Simulation summary

compound & space group & system & functional & remark & result & expt. \\
\hline
orthorhombic intermetallic Zr$_{2}$Co$_{2}$Li & No. 71 & -3% uniaxial strain along [010] & PBEsol+DMFT & - & largest lasting moment of a d shell in the paramagnet 0.134 μB; largest instantaneous moment of a d shell 1.431 μB; mass enhancement of the quasiparticles 1.201 & - \\
orthorhombic calcium cadmium oxide (Ca$_{2}$CdO$_{3}$) & No. 71 & - & r²SCAN & - & density 4.941 g/cm³; mean distance to the nearest neighbour 2.373 Å; lattice constant a 3.377 Å; lattice constant b 4.768 Å; lattice constant c 10.04 Å; mean distance from the Cd site to its 6 nearest neighbours 2.386 Å & - \\
IrGa2Al6 & P-62m & - & PET-OMat-S (machine-learned potential) & - & energy of formation -0.27 eV per atom & - \\
rhombohedral titanium indium aluminum oxide (TiIn$_{2}$AlO$_{6}$) & No. 146 & - & PBEsol+DMFT & - & calculated band gap 0.00 eV & - \\
hexagonal C2 Cd1 Si1 Ti4 & No. 187 & - & LDA & - & density of states within about 0.2 eV of the Fermi level 0.472 states/eV per atom & - \\
trigonal magnesium cadmium mercury telluride (MgCd$_{2}$HgTe$_{4}$) & No. 156 & - & PET-OMat-S (machine-learned potential) & - & bulk modulus 33 GPa & - \\
NdTe3 & Cmcm & - & PET-OMat-S (machine-learned potential) & doubtful: it includes the strain energy of another functional's geometry & energy of formation -0.98 eV per atom & - \\
tetragonal lead zirconium nitride (PbZrN$_{2}$) & No. 122 & - & r²SCAN & - & mean electron mass 0.48 electron masses & - \\
rhombohedral indium gallium phosphide (In$_{6}$GaP$_{7}$) & No. 146 & - & HSE06 & - & calculated band gap 1.56 eV & - \\
orthorhombic barium silver aluminum selenide (BaAg$_{2}$AlSe$_{4}$) & No. 23 & - & HSE06 & - & density of states within about 0.2 eV of the Fermi level 0.265 states/eV per atom & - \\
monoclinic C$_{10}$H$_{6}$B$_{2}$F$_{4}$N$_{4}$ & No. 12 & - & HISS & doubtful & hole mass (harmonic mean over directions) 2.241 m_e & - \\
AlB2-type MnB$_{2}$ & - & - & PBEsol+SOC & - & calculated band gap 0.00 eV & band gap = 0 eV (a metal, no gap) \\
orthorhombic Cd3 S1 Te2 & No. 44 & -2% biaxial strain in the (001) plane & LDA & - & energy relative to the unstrained cell 3.635 meV/atom; mean in-plane stress, positive in tension -0.973 GPa & - \\
Ti3Si5C8 & P3m1 & - & PBEsol & - & calculated band gap 0.70 eV & - \\
orthorhombic barium germanide (Ba$_{3}$Ge$_{4}$) & No. 71 & at 4.5 GPa & r²SCAN & - & density of states within about 0.2 eV of the Fermi level 0.426 states/eV per atom & - \\
NpAl3 & Pm-3m & - & SevenNet-l3i5 (machine-learned potential) & - & highest zone-centre vibration of the computed cell 213.0 cm⁻¹ & - \\